Simulation summary

Cr$_{5}$GeB$_{2}$ [I4/mcm] was studied in r2SCAN, where its incompressibility equals 154 GPa. Within r2SCAN, La3Al4Si6 [P-3m1] is found to have an incompressibility of 78 GPa. Ni$_{3}$ZnAl$_{2}$ [P4/mmm] was studied in r2SCAN, where its incompressibility equals 174 GPa. BaCr2S4 [Pmmn] was studied in r2SCAN, where its incompressibility equals 62 GPa.